{"formula": "Cu2CdGeTe4 (110)/Ge4As2Te7 (0001)", "xc": "r²SCAN+rVV10 with HSE06 band edges", "remark": "this method missed its lab check", "ΔE_v (Cu2CdGeTe4 relative to Ge4As2Te7) [eV]": -0.24, "ΔE_c (Cu2CdGeTe4 relative to Ge4As2Te7) [eV]": 0.09}
{"formula": "Ag1 Hf1 Pt1", "sg": "P4/nmm", "xc": "r2SCAN meta-GGA", "principal EFG component V_zz at the Hf site [×10²¹ V/m²]": 6.45, "Hf NQCC (absolute value) [MHz]": 526, "frequency of the uppermost Hf NQR line [MHz]": 113, "principal EFG component V_zz at the Pt site [×10²¹ V/m²]": -20.5, "platinum electric field gradient (EFG) asymmetry parameter": 0.00}
{"formula": "Au1 Ba1 Ga2 Ir1", "sg": "P4/mmm", "xc": "r2SCAN meta-GGA", "Ir NQCC (absolute value) [MHz]": 42.9, "frequency of the uppermost Ir NQR line [MHz]": 21.4, "principal EFG component V_zz at the Au site [×10²¹ V/m²]": -61.5, "gold electric field gradient (EFG) asymmetry parameter": 0.00, "Au NQCC (absolute value) [MHz]": 813, "frequency of the uppermost Au NQR line [MHz]": 406}
{"formula": "Mn3Ca in contact with a-SiO2", "xc": "r2SCAN meta-GGA", "remark": "a learned potential made the glass; the effective work function missed its lab check", "unrelaxed work of separation [J/m2]": 1.934}
{"formula": "Ca1 N1", "sg": "C2/m", "xc": "r2SCAN meta-GGA", "√⟨u_a²⟩ of Ca at 298 K [Å]": 0.086, "u_rms(Ca) along b at 298 K [Å]": 0.083, "rms vibrational amplitude of calcium in the c direction at 298 K [Å]": 0.082, "√⟨u_a²⟩ of N at 298 K [Å]": 0.097, "u_rms(N) along b at 298 K [Å]": 0.099, "rms vibrational amplitude of nitrogen in the c direction at 298 K [Å]": 0.095}
{"formula": "Cd2TeS", "sg": "R3m", "xc": "r²SCAN+rVV10", "one-dimensional rms displacement of Cd atoms at 298 K [Å]": 0.156, "one-dimensional rms displacement of Te atoms at 298 K [Å]": 0.147, "one-dimensional rms displacement of S atoms at 298 K [Å]": 0.129}
{"formula": "Au2 Ba1 Se2", "sg": "I41/amd", "xc": "r²SCAN+rVV10", "principal EFG component V_zz at the Au site [×10²¹ V/m²]": -44.6, "gold electric field gradient (EFG) asymmetry parameter": 0.26}
{"formula": "Au1 Ta3", "sg": "P4/mmm", "case": "197Au Mössbauer spectroscopy", "xc": "r2SCAN meta-GGA", "Mössbauer quadrupole splitting of gold [mm/s]": -1.73, "principal EFG component V_zz at the Au site [×10²¹ V/m²]": -16.3, "gold electric field gradient (EFG) asymmetry parameter": 0.00}